amorphous indium zinc oxide with an atomic In:Zn ratio of 1:2, In atom (bonded to 5 O; 3.52 Å from the defect) at interstitial H (charge -1; as a hydroxyl; nearest metals Zn at 2.5 Å, Zn at 2.6 Å, Zn at 2.7 Å, Zn at 2.8 Å and Zn at 2.9 Å) / HSE06 on r2SCAN geometries (remark: such values missed their lab check, which had only other elements; a learned potential made the glass; it may ionize in a larger cell; metals trap two of the electrons, and in HSE06 such forms are almost never as stable as charge +1; includes a lasting rearrangement of the glass) / quadrupole coupling C_Q of ¹¹⁵In 177 MHz
homogeneous gas-phase protolytic reaction between SiH2I2 and CH3SH producing SiHI2SCH3 and H2 / CCSD(T)//ωB97X-D3(BJ) / reaction enthalpy at 298 K -55.7 kJ/mol
(0001)-oriented wurtzite AlN between shorted (111)-oriented platinum electrodes, 8 cation planes thick, fcc Pt strained to fit the film, single domain, with 1/3 O added for each outermost cation at its top interface, at the bottom electrode / LDA on r2SCAN+rVV10 geometries (remark: the same calculation in r2SCAN+rVV10 missed its lab check; an electrode reconstructed; an interface reacted; includes any change in the interface's bonding) / change in the electron barrier on polarization switching (pointing away from the electrode minus toward it) 0.02 eV
V_O defect in the interface region of SiO2 on Ge(001), 0.5 Å into the amorphous SiO2 from interface 1, total charge 0, reaction: Si-Ge + H2O → Si-OH + H-Ge / HISS (remark: one path at one site in one model; may include a change elsewhere in the stack; more than one step, with one saddle converged; not checked against measurements) / energy of the transition state relative to the neutral site alone and H2O in the gas 0.79 eV
rearranged form of bare monoclinic HfO2(001), then modified (O replaced by 2 Cl: 5.7 per nm²), recoil ejection of HfCl from the surface, kick along the outward normal to the group HfCl as a whole, which has 2 Hf-O and 3 Hf-Cl bonds to the surface and whose Hf lies 2.26 Å below the highest atom, 1.06 nm² cell at 0 K, one trajectory after a recoil of 10.42 eV, the departing fragment being the kicked atoms with any ligands that hung on them, less any that have broken away / r2SCAN molecular dynamics (remark: may be off, as the trajectory didn't conserve energy well) / force pulling the departing fragment back (at 17.04 fs) 5.33 eV/Å / force pulling the departing fragment back (at 38.04 fs) 7.09 eV/Å / force pulling the departing fragment back (at 63.63 fs) 2.47 eV/Å / force pulling the departing fragment back (at 103.21 fs) 2.52 eV/Å / force pulling the departing fragment back (at 161.8 fs) 1.30 eV/Å / force pulling the departing fragment back (at 239.96 fs) 2.47 eV/Å
SiH2I2 + CF3 → SiHI2 + CHF3 (abstraction, gas phase) / transition-state theory with Eckart tunneling on CCSD(T)//ωB97X-D3(BJ) (remark: this method's rates of abstraction were about tenfold off measurements; its basis overbinds saddles with such heavy atoms, so the barrier is probably too low) / log10 of the rate constant in cm³ molecule⁻¹ s⁻¹ (100 °C, high-pressure limit) -15.8 / log10 of the rate constant in cm³ molecule⁻¹ s⁻¹ (200 °C, high-pressure limit) -15.3 / log10 of the rate constant in cm³ molecule⁻¹ s⁻¹ (300 °C, high-pressure limit) -15.0 / log10 of the rate constant in cm³ molecule⁻¹ s⁻¹ (400 °C, high-pressure limit) -14.7
GeSe with an amorphous structure, reaction Ge-Se + H2O → Ge-OH + H-Se of one molecule with one Ge-Se bond, for a single 2.43 Å bond selected for its low transition-state energy, attacked Ge coordinated by 2 Se and 2 Ge, leaving Se by 2 Ge, Ge–Se–Ge angle 94° / r2SCAN on r2SCAN+rVV10 geometries (remark: the same calculation in r2SCAN+rVV10 missed its lab check on reaction energies; a learned potential made the glass) / reaction energy (from the free gas and the empty glass, negative if favourable) 0.44 eV
glassy Ga2O3, O atom (bonded to 3 Ga at 1.91 to 1.98 Å), melt-quench model no. 6, without defects / r2SCAN meta-GGA (remark: such values missed their lab check; a learned potential made the glass) / quadrupole coupling C_Q of ¹⁷O 3.88 MHz / field-gradient asymmetry η 0.50
the reactant complex of the gas-phase ligand exchange Co(CH2CHCH2)(CO)3 + AlH(CH3)2 → CoH(CO)3 + Al(CH2CHCH2)(CH3)2, singlet / PW6B95-D3(BJ)//ωB97X-D3(BJ) (remark: not checked against measurements) / enthalpy at 298 K relative to the separated reactants -38.1 kJ/mol
ordered Mg0.5Zn0.5O (No. 26), interstitial H, alloy with an ordered atomic arrangement / HSE06 hybrid DFT / distance from the H atom to its nearest neighbour, O (charge +1) 0.96 Å
8-formula-unit perovskite SrZrO3 cell containing 1 Y and 1 Ta in place of Zr atoms, lowest-energy configuration located, stress-free, space-group symmetry P-1, apc ≤ bpc ≤ cpc, clamped single domain at 0 K / GGA-PBEsol (remark: the same calculation in r2SCAN+rVV10 missed its lab check) / mean static permittivity 43.4 / static permittivity along a 50.4 / static permittivity along b 45.5 / static permittivity along c 34.4
MgO (Fm-3m), Nb on Mg's site, charge +3, atom: O with 1 Nb at 1.99 Å and 5 Mg at 2.18 to 2.29 Å, 2.0 Å from the defect / r2SCAN meta-GGA / Bader charge of O (ground state) -1.48 e / change in the Bader charge of O (from the perfect crystal) 0.19 e
H diffusion along the coincidence interface of Ru(0001) with two sheets of graphene, matched at 13:16 surface cells, rotated by 13.9°, graphene strained by -1% and -1% / rev-vdW-DF2 (remark: the same calculation in r2SCAN missed its lab check; an idealized interface) / activation energy including any defect formation (along [2-1-10]) 1.01 eV / activation energy including any defect formation (along [01-10]) 1.01 eV / activation energy in the easiest direction minus the bulk's 0.52 eV / activation energy in the easiest direction minus the bulk's, plus the segregation energy 0.00 eV
amorphous gallium zinc oxide with an atomic Ga:Zn ratio of 1:1, O atom (bonded to 1 Ga and 3 Zn; 3.10 Å from the defect) at an O vacancy (charge 0; the missing O was bonded to 2 Ga and 1 Zn; nearest metals Ga at 1.5 Å, Ga at 1.6 Å, Zn at 2.3 Å, Zn at 3.3 Å and Ga at 3.6 Å) / LAK on r2SCAN geometries (remark: such values missed their lab check; a learned potential made the glass) / quadrupole coupling C_Q of ¹⁷O -2.05 MHz
substitutional In on one Al site 2.9 Å below the Al-terminated NiAl(100) surface / BEEF-vdW on rescaled rev-vdW-DF2 geometries (remark: the same calculation in rev-vdW-DF2 missed its lab check on pure metals) / segregation energy (from the like site 5.7 Å deep, negative if this site is favored) -0.19 eV
gaseous AlH2I, name: dihydridoiodoaluminium / binary-encounter-Bethe (BEB) theory on Hartree-Fock orbitals with an ωB97M-V threshold (remark: this method missed its lab check) / peak total electron-impact ionization cross section 9.31 Å²
surface reaction CCCHC(CF)O* → CCCHC(C)O* + F* over θ-CuAl2(101) (Al/Cu termination) / optB88-vdW//rev-vdW-DF2 (remark: not checked against measurements) / reaction energy (each species adsorbed separately) -2.03 eV
cobalt (Co) (No. 225), Ar at a vacancy trap site, ferromagnetic state, Ar–Co coordination number 12 / RPBE (remark: not checked against measurements; the small cell strains the interstitial, raising its energy) / binding energy of interstitial Ar to the vacancy (positive if they attract, without zero-point energy) 4.69 eV / binding energy of interstitial Ar to the vacancy (positive if they attract, with zero-point energy) 4.73 eV
amorphous indium zinc oxide with an atomic In:Zn ratio of 1:5, In atom (bonded to 5 O; 3.68 Å from the defect) at an O vacancy holding one H (charge +1; as H on metal; the missing O was bonded to 4 Zn; nearest metals Zn at 1.9 Å, Zn at 2.0 Å, Zn at 2.1 Å, Zn at 3.1 Å and Zn at 3.1 Å) / r2SCAN meta-GGA (remark: such values missed their lab check, which had only other elements; a learned potential made the glass) / quadrupole coupling C_Q of ¹¹⁵In -189 MHz / field-gradient asymmetry η 0.82
O-doped 3C-SiC (F-43m) with 6.25% of the Si sites substituted (3.0×10²¹ cm⁻³), host at its undoped r2SCAN lattice constants, regularly spaced neutral dopants with local mm2 symmetry, without spin-orbit effects / TASK on r2SCAN geometries (remark: not checked against measurements; other states lie between the host-like edges) / theoretical change in the band gap on doping (between the host-like band edges) 0.458 eV
zinc blende silicon carbide, substitutional Au impurity at the Si site, 3C polytype, charge -1, spin 1, about C3v symmetry, nucleus: C with 4 Si at 1.87 to 1.90 Å, 4.78 Å from the atom with the most spin, mean of 6 alike / r2SCAN on HSE06 geometries (remark: the ground state is unsure) / net spin on the atom (in its Voronoi cell) 0.034 electrons
non-crystalline In–Ga–Zn oxide with [In]:[Ga]:[Zn] = 1:2:1, O atom (bonded to 1 In, 1 Ga and 1 Zn; 3.06 Å from the defect) at an O vacancy holding one H (charge +1; as H on metal; the missing O was bonded to 2 In and 1 Ga; nearest metals Ga at 1.9 Å, In at 2.3 Å, In at 2.3 Å, Zn at 3.0 Å and In at 3.7 Å) / r2SCAN meta-GGA (remark: such values missed their lab check; a learned potential made the glass) / quadrupole coupling C_Q of ¹⁷O 5.20 MHz / field-gradient asymmetry η 0.78
the reactant complex of the gas-phase protolysis Ta(OH)3I2 + H2O → Ta(OH)4I + HI, singlet / ωB97X-D3(BJ) / H-I distance (bond that the reaction forms) 2.68 Å / H-I Mayer bond order (bond that the reaction forms) 0.04
a Si vacancy with added 2 H near the interface of Si4O5N2 on Si(001), 3.4 Å into the Si from interface 1 / HSE06 hybrid DFT (remark: one site in one model; a nearby site is lower; a lower state of another sort isn't counted; not checked against measurements) / binding energy (positive if bound) relative to 2 separate atoms of interstitial H 5.5 Å into the Si (Fermi level at the VBM of Si) 3.30 eV / binding energy (positive if bound) relative to 2 separate atoms of interstitial H 5.5 Å into the Si (Fermi level at the CBM of Si) 4.26 eV